Computed values

| Crystal | Symmetry | Case | Functional | Remark | Magnetic moment per atom [μ_B/atom] |
|---|---|---|---|---|---|
| Br1 Cl1 Ti1 | P4/nmm, tetragonal | - | vdW-DF-C09 | - | 0.67 |
| As2 Br2 Nb1 V1 | Cm, monoclinic | - | PBE+D3(BJ) | - | 0.18 |
| Al1 Co1(10-10) | R-3m, rhombohedral | 3.9 Å thick layer | DFT (PBE) | - | 0.43 |
| Co1 Ni6 | C2/m, monoclinic | - | DFT (LDA) | - | 0.75 |
| Cr1 Fe2(10-10) | P-3m1, trigonal | 3.4 Å thick layer | DFT (PBEsol) | doubtful | 1.32 |
| alpha-Co2Si(100) | - | 9.8 Å thick layer | DFT (PBE) | - | 0.44 |
| Ni | Fm-3m | (111) surface, 8.0 Å film | DFT (r2SCAN) | - | 0.76 |
| Ni1 Pd1 | - | slab cut parallel to the (110) plane, ≈9-Å-thick layer, film plane {100} in the underlying cubic frame, outermost Pd exchanged for Cu | DFT (r2SCAN) | - | 0.51 |
| Co2 Pd1 | P-3m1, trigonal | - | DFT (LDA) | - | 1.24 |
| Co4 Pd3(100) | C2/m, monoclinic | 15.6 Å thick layer | optB86b-vdW | - | 1.15 |
| O4 Ti1 V1(100) | Cmmm, orthorhombic | 12.8 Å thick layer | DFT (LDA) | - | 0.16 |
| HfVO4 | Cmmm | (010) surface, 13.2 Å film | DFT (r2SCAN) | - | 0.17 |
| Fe1 Te2 | - | slab cut parallel to the (010) plane, thickness of about 9 Å, with substitution of the outermost Te by Se | DFT (PBE) | - | 0.26 |
| C1 O2 V2 | I-4m2, tetragonal | two-dimensional (2D) nanosheet, thickness 1 layer | PBE+D3(BJ) | - | 0.16 |
| PrH3O3 | P63/m | - | hybrid DFT (HSE06) | - | 0.29 |
| bcc Fe | Im-3m | (110) surface, 16.0 Å film | DFT (PBEsol) | - | 2.29 |